With ωB97X-D3(BJ), we obtain for the transition state for conversion of SiF4 and H2O2 into SiF3OOH and HF by homogeneous vapor-phase protonolysis (singlet path) an interatomic distance R(Si-F) of the cleaving bond of 1.90 Å, a Mayer bond order of the scissile silicon–fluorine bond of 0.62, an interatomic distance R(H-O) of the cleaving bond of 1.20 Å, a Mayer bond order of the scissile hydrogen–oxygen bond of 0.48, a length of the forming Si–O bond of 1.79 Å and a Mayer bond order (MBO) of the Si–O bond being formed of 0.86.

Calculations on the transition structure for formation of WOClF3 and SiF(CH3)3 via gas-phase ligand exchange of WOF4 with SiCl(CH3)3 (singlet path) with ωB97X-D3(BJ) yield a length of the forming Si–F bond of 1.99 Å and a Mayer bond order (MBO) of the Si–F bond being formed of 0.41.

With ωB97X-D3(BJ), we obtain for the product adduct in the gas-phase ligand-exchange reaction of WOF4 with SiH(CH3)3 to give WH(O)F3 and SiF(CH3)3 (singlet) a Si–F distance (bond formed in the reaction) of 1.67 Å and a MBO of the Si–F bond that forms in the reaction of 0.82.

With ωB97X-D3(BJ), we obtain for the product complex of the gas-phase ligand exchange PtF6 + SiH3N(CH3)2 → Pt(N(CH3)2)F5 + SiH3F (triplet) a Si–F distance (bond formed in the reaction) of 1.62 Å and a MBO of the Si–F bond that forms in the reaction of 0.97.